rSCAN gives MoSn₂S₂Se₄ in P-3m1 a calculated band-gap energy of 0.00 eV.
DFT (LDA) predicts that ordered CdSe₀.₅Te₀.₅ in R-3m has a DOS within ~0.2 eV of EF of 0.334 states/eV per atom and a ⟨vF⟩ of 5.089 10⁵ m/s.
DFT-PBEsol predicts that rutile molybdenum(IV) oxide has a DOS within ~0.2 eV of EF of 0.533 states/eV per atom and a spin polarisation of the electronic states near the Fermi level of 31.52 %.
DFT (LDA) predicts that monoclinic AlNbO4 in C2/m (on the lattice of GaNbO4) (remark: doubtful) has a harmonic average of the effective mass of holes over crystal directions of 3.123 m₀.